According to hybrid DFT (HSE06), substitutional F at the O site in an amorphous HfO2 stack between TiN(001) electrodes with 5.2 extra O/nm² (5.2 Å from the electrode's outer plane at interface 1, in the amorphous HfO2, at a site bonded to 3 Hf, 8.6×10¹³ per cm²) (remark: one site in one model) has a charge state at the electrode's Fermi level of 1 e, a number of Bader electrons that the electrode gains from the defect of 0.47, a length of the F atom's shortest bond, to Hf of 2.14 Å and a Bader charge of the F atom of -0.82 e. According to hybrid DFT (HSE06), O vacancy in monoclinic ZrO2(010) stack with TiN(001) electrodes and 5.5 extra O per nm² (4.6 Å from the electrode's outer plane at interface 1, in the monoclinic ZrO2, at a site bonded to 3 Zr, 9.2×10¹³ per cm²) (remark: one site in one model) has a charge state at the electrode's Fermi level of 2 e, a number of Bader electrons that the electrode gains from the defect of 0.98 and a shortest distance across the vacancy, Zr-Zr of 3.60 Å.